C16H13ClINO in P-1 by r2SCAN+rVV10 -> field gradient Vzz (Cl) 35.5 ×10²¹ V/m², field gradient's asymmetry (Cl) 0.11, quadrupole coupling size (Cl) 70.1 MHz, highest NQR line (Cl) 35.1 MHz
Ca4RhSn8 in Pmm2 by DFT (r2SCAN) -> field gradient Vzz (Rh) -3.44 ×10²¹ V/m², field gradient's asymmetry (Rh) 0.26
Th₃PN₃ in R3̄ by DFT (r2SCAN) -> field gradient Vzz (N) 0.95 ×10²¹ V/m², field gradient's asymmetry (N) 0.67, quadrupole coupling size (N) 0.468 MHz, highest NQR line (N) 0.430 MHz
Sr₂Ag₄In₃Ga in P4̄m2 by DFT (r2SCAN) -> field gradient Vzz (Sr) 1.76 ×10²¹ V/m², field gradient's asymmetry (Sr) 0.17, quadrupole coupling size (Sr) 13.0 MHz, highest NQR line (Sr) 2.16 MHz, field gradient Vzz (Ga) -3.38 ×10²¹ V/m², field gradient's asymmetry (Ga) 0.00
Yb₃Ag₂ in P4/mbm by DFT (r2SCAN) -> field gradient Vzz (Ag) -3.50 ×10²¹ V/m², field gradient's asymmetry (Ag) 0.64
LaRhGa₂Al₄ in P4/mmm by DFT (r2SCAN) -> field gradient Vzz (La) 8.50 ×10²¹ V/m², field gradient's asymmetry (La) 0.00, quadrupole coupling size (La) 42.4 MHz, highest NQR line (La) 9.08 MHz, field gradient Vzz (Rh) 1.15 ×10²¹ V/m², field gradient's asymmetry (Rh) 0.00
La₆As₂PTe₃ in C2/m by r2SCAN+rVV10 -> field gradient Vzz (As) 1.07 ×10²¹ V/m², field gradient's asymmetry (As) 0.12, quadrupole coupling size (As) 8.05 MHz, highest NQR line (As) 4.04 MHz, field gradient Vzz (P) 0.39 ×10²¹ V/m², field gradient's asymmetry (P) 0.66
Zr₈O₂N₃ in C2/m by DFT (r2SCAN) -> field gradient Vzz (O) -1.67 ×10²¹ V/m², field gradient's asymmetry (O) 0.84, quadrupole coupling size (O) 1.03 MHz, highest NQR line (O) 0.281 MHz
Sr₃Ga₃SbSi₂O₁₄ in P321 by DFT (r2SCAN) -> field gradient Vzz (Sr) 2.93 ×10²¹ V/m², field gradient's asymmetry (Sr) 0.35, quadrupole coupling size (Sr) 21.6 MHz, highest NQR line (Sr) 3.57 MHz, field gradient Vzz (Ga) -6.58 ×10²¹ V/m², field gradient's asymmetry (Ga) 0.11
Zr4CAs2N in P-3m1 by DFT (r2SCAN) -> field gradient Vzz (C) 0.21 ×10²¹ V/m², field gradient's asymmetry (C) 0.00, field gradient Vzz (As) -2.30 ×10²¹ V/m², field gradient's asymmetry (As) 0.00, quadrupole coupling size (As) 17.3 MHz, highest NQR line (As) 8.64 MHz
YHfCu₆ in Pmm2 by DFT (r2SCAN) -> field gradient Vzz (Y) 2.79 ×10²¹ V/m², field gradient's asymmetry (Y) 0.95, field gradient Vzz (Hf) 6.84 ×10²¹ V/m², field gradient's asymmetry (Hf) 0.34, quadrupole coupling size (Hf) 557 MHz, highest NQR line (Hf) 118 MHz
Sr₂MgAu₂ in P4/mbm by DFT (r2SCAN) -> field gradient Vzz (Sr) -3.45 ×10²¹ V/m², field gradient's asymmetry (Sr) 0.52, quadrupole coupling size (Sr) 25.5 MHz, highest NQR line (Sr) 4.15 MHz, field gradient Vzz (Mg) 0.78 ×10²¹ V/m², field gradient's asymmetry (Mg) 0.00
InGa₂ in P6₃/mmc by DFT (r2SCAN) -> field gradient Vzz (In) -5.50 ×10²¹ V/m², field gradient's asymmetry (In) 0.00, quadrupole coupling size (In) 103 MHz, highest NQR line (In) 17.1 MHz
KSnVSe₄ in Pm by r2SCAN+rVV10 -> field gradient Vzz (K) -2.02 ×10²¹ V/m², field gradient's asymmetry (K) 0.67, quadrupole coupling size (K) 2.94 MHz, highest NQR line (K) 1.57 MHz, field gradient Vzz (Sn) 2.16 ×10²¹ V/m², field gradient's asymmetry (Sn) 0.20
Ni₂IrPt in R3̄m by DFT (r2SCAN) -> field gradient Vzz (Ni) -1.54 ×10²¹ V/m², field gradient's asymmetry (Ni) 0.00, quadrupole coupling size (Ni) 6.02 MHz, highest NQR line (Ni) 3.01 MHz
BaRuZnGa₂ in P4/mmm by DFT (r2SCAN) -> field gradient Vzz (Ga) -20.4 ×10²¹ V/m², field gradient's asymmetry (Ga) 0.16, quadrupole coupling size (Ga) 84.2 MHz, highest NQR line (Ga) 42.3 MHz
LaBiO₂Cl₂ in P4mm by DFT (r2SCAN) -> field gradient Vzz (La) -0.24 ×10²¹ V/m², field gradient's asymmetry (La) 0.00, quadrupole coupling size (La) 1.21 MHz, highest NQR line (La) 0.259 MHz, field gradient Vzz (Bi) -9.50 ×10²¹ V/m², field gradient's asymmetry (Bi) 0.00
Mn₂Ir₅SiB₂ in P4/mbm by DFT (r2SCAN) -> field gradient Vzz (Mn) 2.01 ×10²¹ V/m², field gradient's asymmetry (Mn) 0.99, quadrupole coupling size (Mn) 16.0 MHz, highest NQR line (Mn) 4.24 MHz, field gradient Vzz (Si) 2.95 ×10²¹ V/m², field gradient's asymmetry (Si) 0.00
C₈H₂O₃Cl₂ in C2/c by r2SCAN+rVV10 -> field gradient Vzz (H) 2.74 ×10²¹ V/m², field gradient's asymmetry (H) 0.06, quadrupole coupling size (H) 0.189 MHz, highest NQR line (H) 0.145 MHz, field gradient Vzz (Cl) 36.9 ×10²¹ V/m², field gradient's asymmetry (Cl) 0.25
Ag₃Bi₃AlS₈ in R3̄m by DFT (r2SCAN) -> field gradient Vzz (Al) -0.15 ×10²¹ V/m², field gradient's asymmetry (Al) 0.00, quadrupole coupling size (Al) 0.538 MHz, highest NQR line (Al) 0.161 MHz
Li8Zn2Ge3 in R-3c by DFT (r2SCAN) -> field gradient Vzz (Zn) 9.34 ×10²¹ V/m², field gradient's asymmetry (Zn) 0.00, quadrupole coupling size (Zn) 27.6 MHz, highest NQR line (Zn) 8.27 MHz, field gradient Vzz (Ge) 4.95 ×10²¹ V/m², field gradient's asymmetry (Ge) 0.59
Cs₂RbTiF₆ in P1̄ by r2SCAN+U -> field gradient Vzz (Cs) 1.22 ×10²¹ V/m², field gradient's asymmetry (Cs) 0.23, quadrupole coupling size (Cs) 0.101 MHz, highest NQR line (Cs) 0.022 MHz, field gradient Vzz (Rb) 0.81 ×10²¹ V/m², field gradient's asymmetry (Rb) 0.73
MgZr3Co8 in R3m by DFT (r2SCAN) -> field gradient Vzz (Mg) 0.03 ×10²¹ V/m²
CaTi₂Sb₂O in P4/mmm by DFT (r2SCAN) -> field gradient Vzz (Ca) 0.38 ×10²¹ V/m², field gradient's asymmetry (Ca) 0.24, quadrupole coupling size (Ca) 0.378 MHz, highest NQR line (Ca) 0.081 MHz, field gradient Vzz (Ti) 7.67 ×10²¹ V/m², field gradient's asymmetry (Ti) 0.17